With ωB97M-V//r2SCAN+rVV10, we obtain for BCl3 on fluorinated r-SnO2(110) with terminal and bridging F densities of 4.7 and 4.7 nm⁻² (non-dissociative adsorption, θ = 0.78 nm⁻²) (remark: not checked against measurements; depends on the slab's thickness; at best metastable, as a reacted form is lower in r2SCAN+rVV10) an Ead (negative values indicate attraction to the surface) of -0.43 eV.

Calculations on SiMe3(OH) adsorbed on Si(111), with one H on each top Si atom (non-dissociative adsorption, θ = 0.87 nm⁻²) with rev-vdW-DF2//r2SCAN+rVV10 (remark: not checked against measurements) yield an Ead (negative values indicate attraction to the surface) of -0.27 eV.

With r2SCAN+rVV10, we obtain for GeCl4 adsorbed on hydroxylated monoclinic HfO2(-111), with 2.3 terminal OH and 2.3 bridging OH per nm² (coverage 0.76 per nm², intact) (remark: not checked against measurements; at best metastable, as a reacted form is lower in r2SCAN+rVV10) an Ead (negative values indicate attraction to the surface) of -1.53 eV.

Calculations on adsorbed N2O on a fluorinated monoclinic ZrO2 (-111) surface carrying 18.0 F atoms per nm² (non-dissociative adsorption, θ = 0.75 nm⁻²) with RPBE-D3//r2SCAN+rVV10 (remark: not checked against measurements; the surface is metastable, as it has a lower form) yield an Ead (negative values indicate attraction to the surface) of -0.07 eV.

With RPBE-D3//r2SCAN+rVV10, we obtain for trisilylamine adsorbed on Si0.5Ge0.5(100), with OH on each dimer's Si and H on its Ge, on alternate sides of the row (non-dissociative adsorption, θ = 0.82 nm⁻²) (remark: not checked against measurements; one random arrangement of the alloy) an Ead (negative values indicate attraction to the surface) of -0.55 eV.

With ωB97M-V//r2SCAN+rVV10, we obtain for the CH4/β-Ga2O3(010) adsorption system, bare surface (non-dissociative adsorption, θ = 0.73 nm⁻²) (remark: the surface is metastable, as it has a lower form) an Ead (negative values indicate attraction to the surface) of -0.36 eV.

With RPBE//rev-vdW-DF2, we obtain for AlH3(N(CH3)3) adsorbed on Al-terminated θ-CuAl2(001) precovered with 1.1 dmap per nm² (1.83 nm² cell, dmap: 1-dimethylamino-2-propoxide) (remark: the same calculation in rev-vdW-DF2 missed its lab check on clean surfaces; the surface itself rearranges) an adsorption energy, with more negative values meaning stronger binding of -0.81 eV.

With rev-vdW-DF2, we obtain for CH3CCH on N-terminated ε-TaN(10-11) (remark: this method missed its lab check) an adsorption energy, with more negative values meaning stronger binding of -3.53 eV and a ΔE_form (ref. CH4(g) and H2(g)) of 1.31 eV.

Calculations on SiF2* on TiSi2(131) (C54 phase, Si/Ti termination, cell with a < b < c) with RPBE//rev-vdW-DF2 (remark: the same calculation in rev-vdW-DF2 missed its lab check) yield an adsorption energy, with more negative values meaning stronger binding of -1.97 eV and an E_form (ref. HF(g), SiH4(g), H2(g)) of -2.86 eV.

With rev-vdW-DF2, we obtain for CH3Cl/TaSi2(10-12) (Si-terminated) (remark: this method missed its lab check) an adsorption energy, with more negative values meaning stronger binding of -0.35 eV and an E_form (ref. CH4(g), HCl(g), H2(g)) of 0.49 eV.

Calculations on CH2CO/δ-Ni2Si(100) (Ni-terminated, axes b < a < c) with RPBE//rev-vdW-DF2 (remark: the same calculation in rev-vdW-DF2 missed its lab check) yield an adsorption energy, with more negative values meaning stronger binding of -0.68 eV and an E_form (ref. CH4(g), H2O(g), H2(g)) of 3.28 eV.

Calculations on RuF3 adsorbed on CsCl-type RuSi(110) with Ru/Si termination with RPBE//rev-vdW-DF2 (remark: the same calculation in rev-vdW-DF2 missed its lab check) yield an adsorption energy, with more negative values meaning stronger binding of -2.70 eV and an E_f [reference phases: Ru(s), HF(g), H2(g)] of 1.07 eV.

With r2SCAN+rVV10//rev-vdW-DF2, we obtain for SiCl3OCH3/NbSi2(10-12) (Si-terminated) (remark: the same calculation in rev-vdW-DF2 missed its lab check) an adsorption energy, with more negative values meaning stronger binding of -0.51 eV and a formation energy relative to CH4(g), H2O(g), SiH4(g), HCl(g) and H2(g) of -2.79 eV.

With r2SCAN+rVV10, we obtain for O* on clean IrO2(110) (0.83 adsorbates per nm²) (remark: this method missed its lab check; the thin slab distorts) an Ead (negative values indicate attraction to the surface) of -4.16 eV and an adsorption energy per half O2 molecule consumed, free O2 as reference of -1.33 eV.

Calculations on the NH2/NiSi(010) adsorption system, bare substrate, Pnma axes with b < a and b < c (non-dissociative adsorption, θ = 0.89 nm⁻²) with r2SCAN+rVV10 (remark: not checked against measurements; the thin slab distorts; the surface is metastable, as it has a lower form) yield an Ead (negative values indicate attraction to the surface) of -3.59 eV.

Calculations on HNEtMe adsorbed on Ru(0001), with a full layer of H in fcc hollows (non-dissociative adsorption, θ = 0.99 nm⁻²) with r2SCAN+rVV10 (remark: not checked against measurements) yield an Ead (negative values indicate attraction to the surface) of -0.65 eV.

With RPBE-D3//r2SCAN+rVV10, we obtain for SiMe3(NMe2) adsorbed on dried amorphous SiO2, with strained, exposed Si and 1.4 free OH per nm² (non-dissociative adsorption, θ = 0.69 nm⁻²) (remark: the same calculation in r2SCAN+rVV10 missed its lab check; one small patch, and a learned potential made the glass; the surface is metastable, as it has a lower form) an Ead (negative values indicate attraction to the surface) of -1.66 eV.

Calculations on H2O adsorbed at the bare WC(0001) surface terminated by W atoms (non-dissociative adsorption, θ = 1.14 nm⁻²) with r2SCAN+rVV10 (remark: this method missed its lab check) yield an Ead (negative values indicate attraction to the surface) of -0.84 eV.

With RPBE//rev-vdW-DF2, we obtain for CH3CHCH2/RuAl(100) (Al-terminated) (remark: the same calculation in rev-vdW-DF2 missed its lab check) an adsorption energy, with more negative values meaning stronger binding of -0.24 eV and a ΔE_form (ref. CH4(g) and H2(g)) of 2.79 eV.

With rev-vdW-DF2//r2SCAN+rVV10, we obtain for acetic acid adsorbed on 4H-SiC(0001), with one H on each top Si atom (coverage 1.02 per nm², intact) (remark: not checked against measurements) an Ead (negative values indicate attraction to the surface) of -0.21 eV.

Calculations on dicobalt hexacarbonyl tert-butylacetylene adsorbed on bare anatase TiO2(101) (non-dissociative adsorption, θ = 0.52 nm⁻²) with rev-vdW-DF2//r2SCAN+rVV10 (remark: not checked against measurements) yield an Ead (negative values indicate attraction to the surface) of -0.92 eV.

With rev-vdW-DF2//r2SCAN+rVV10, we obtain for the chlorine adatom on GaAs(110) functionalized with one OH group at each top-layer gallium and one hydrogen atom at each top-layer arsenic (0.74 adsorbates per nm²) (remark: not checked against measurements; a bond of the surface opens) an Ead (negative values indicate attraction to the surface) of -2.56 eV and an adsorption energy per half Cl2 molecule consumed, free Cl2 as reference of -1.14 eV.

With r2SCAN+rVV10//rev-vdW-DF2, we obtain for CH3OH adsorbed on Si-terminated IrSi(011) (axes b < a < c) (remark: the same calculation in rev-vdW-DF2 missed its lab check) an adsorption energy, with more negative values meaning stronger binding of -1.19 eV and an E_form (ref. CH4(g), H2O(g), H2(g)) of 0.08 eV.

Calculations on H2 adsorbed on bare bixbyite Y2O3(111) (coverage 0.52 per nm², intact) with RPBE-D3//r2SCAN+rVV10 yield an Ead (negative values indicate attraction to the surface) of -0.15 eV.